Calculated properties

| Formula | Space group | System | Method | Remark | Result |
|---|---|---|---|---|---|
| Sc2Zr2FeRuCo2 | I4mm, tetragonal | biaxial ε∥ = +1.2%, (001) plane | PBEsol | - | DOS near EF (about ±0.2 eV) 0.415 states/eV per atom; strain-induced change in total energy 4.537 meV per atom; mean in-plane stress σ∥ (positive = tensile) 3.836 GPa |
| CaGeCl4 | C2/m, monoclinic | - | r2SCAN | doubtful: it includes the strain energy of another functional's geometry | E_f -1.76 eV/atom |
| Hf2GaO | R3m | on the lattice of Ti2GaO | r2SCAN+D3(BJ)-ATM | - | theoretical band gap 0.00 eV |
| Ti2Pt2SnSi | P-4m2 | - | PBEsol | doubtful | conduction-band effective mass 0.58 m0 |